Computed values

formula, space group, case, method, remark, result
chlorine interstitial defect in amorphous In-Ga-Zn oxide of metal composition In:Ga:Zn = 1:4:1, -, "at a site where it rests at charge -1 as a chloride ion, with Cl bonded to In at 2.53 Å, In at 2.56 Å, Ga at 2.66 Å, Fermi level at the conduction band minimum, against ½Cl2", HSE06, a learned potential made the glass; not checked against measurements; one site in one model, "E_form, charge state -1 -0.75 eV"
CH3C(C)C(CH)CH3* ⟶ CH3C(C)CCH3* + CH* dissociation on the mixed Ru/Si-terminated (110) facet of RuSi (CsCl type), -, -, rev-vdW-DF2, not checked against measurements, ΔrE for separately adsorbed species 0.35 eV
"Ge(GeH3)(OH)2-GeH3 + HCl reaction in water (Ge-Ge cleavage, Ge cluster model)", -, "explicit solvation by 3 extra waters, 1 molar etchant in preassociated form, direct channel, not via an adduct", ωB97M-V/C-PCM//B3LYP-D4, this method missed its lab check, "G(reactant complex) − G(separated reactants) at 25 °C 1.8 kJ/mol; ΔG‡ of the first step (concerted Ge–Cl formation and Ge–Ge cleavage) measured from the separated reactants at 25 °C 126.6 kJ/mol; free energy at 25 °C of the bond-cleaved intermediate with a new group on the centre, relative to the isolated reactants 125.9 kJ/mol; Gibbs energy ΔG of the post-reactive complex relative to the reactants at infinite separation (25 °C) -14.5 kJ/mol"
In2O3 in the amorphous state, -, "O atom (bonded to 3 In; 3.62 Å from the defect) at an O vacancy (charge 0; the missing O was bonded to 3 In; nearest metals In at 1.7 Å, In at 2.1 Å, In at 2.3 Å, In at 3.3 Å and In at 4.0 Å)", HSE06 on r²SCAN geometries, such values missed their lab check; a learned potential made the glass; the structure isn't a minimum in HSE06; it may ionize in a larger cell, ¹⁷O quadrupolar coupling constant C_Q 4.36 MHz
the reaction Al(CH3CH(CH2)CH3)3I* → Al(CH3CH(CH2)CH3)2I* + CH3CH(CH2)CH3* on Al-terminated Al3Ta(110), -, -, rev-vdW-DF2, this method puts whole depositions too far uphill, ΔrE for separately adsorbed species -0.42 eV
bare W(110), -, "reaction MoO2Cl2 → MoOCl2* + O* at a full inhibitor layer of butanal (bound by butanal → C4H7O* + ½ H2; 4.0 per nm²), 1.48 nm² cell", r²SCAN+rVV10, "the inhibitors move aside, over an unknown barrier", length of the reacting Mo–O bond in the transition-state structure 2.57 angstrom; length of the reacting Mo–W bond in the transition-state structure 3.05 angstrom; length of the reacting O–W bond in the transition-state structure 3.43 angstrom
an O vacancy in amorphous In-Ga-Zn oxide (In:Ga:Zn = 2:3:1), -, 174-atom sample no. 7, HSE06 (relaxed in HSE06), a learned potential made the glass; not checked against measurements; the RPA puts such levels lower in energy, energy separation EC − ET for the +2/0 transition between the lowest-energy sites of the two charge states -0.21 eV
the reaction Ir(EtCp)* → Ir* + (EtCp)* on Ir(111), -, -, rev-vdW-DF2, the saddle has no imaginary mode on a rigid slab; DFT didn't follow the whole path, Ir-C bond length in the transition state (breaking bond) 2.42 angstrom; net Bader charge of the adsorbate at the transition state -0.20 e; ZPE correction to the forward barrier -0.09 eV
diamond cubic Si, Fd-3m, "Tc on Si's site, charge 0, spin 1/2, about D2d symmetry, nucleus: Tc with 4 Si at 2.37 Å, part of the defect and with the most spin", PBEsol on HSE06 geometries, another electronic state than HSE06's; not a gapped ground state in this method, Voronoi atomic spin population ρ 0.019 electrons
F⁻-induced Si–C bond rupture in Si(CH2SiH3)2F-CH2SiH3 (a molecular model of SiC or SiCO) in aqueous media, -, "microsolvated by 3 extra waters, 1 mol/L etchant, associative route", r²SCAN-D4/SMD//B3LYP-D4, this method missed its lab check, "overall free-energy barrier ΔG‡ (25 °C, largest climb from the reactants or any earlier minimum) 150.6 kJ/mol; per-bond log10 TST rate (rate in s⁻¹) for 1 M etchant at T = 25 °C -13.6"
Hf2Si2O5N2 in the amorphous state, -, "reaction Si-O + H2O → Si-OH + H-O of one molecule with one Si-O bond, Si–O scission at a site chosen as representative, 1.59 Å bond, target Si bound to 4 O, leaving-group O shared by 1 Si and 1 Hf with a bridging angle of 129°", r²SCAN+rVV10, this method missed its lab check on reaction energies; a learned potential made the glass; other bonds change too; the search is unsure in glasses with a metal; the attacked bond doesn't fully break, "net reaction energy E_rxn (reference: molecule in vacuum and empty glass matrix, negative values favorable) 0.08 eV"
vapor-phase ligand metathesis of NbCl5 with SiH2I2 giving NbCl4I and SiH2ClI, -, -, ωB97X-D3(BJ), -, "first reactant's reacting Nb–Cl bond length 2.30 angstrom; Mayer bond index for the Nb-Cl bond that reacts in the first reactant 1.13; Nb partial charge in the first reactant (Hirshfeld scheme) 0.74 e; bond distance d(Si–I) (reactant 2, reacting bond) 2.41 angstrom; MBO of the reacting Si–I bond in reactant 2 1.18; Hirshfeld atomic charge q(Si) in the second reactant 0.24 e"